Calculations on K2TlGaSe6 (Cm) with MS1 yield an atomic volume of 30.7 Å3/atom.